O2 Si1 (C2), N on the O site (N(O)) (site 5 of 5), 4.17% N-doped by PBEsol -> net spin moment of the cell 1 μB, largest spin moment on one atom 0.500 μB
ZnHgSSe (P3m1), (11-20) surface, 6.2 Å film by PBE -> surface energy 0.21 J/m²